PBE predicts that spinel cobalt rhodite (2 GPa) has a net magnetic moment μ of 0.43 μB per atom.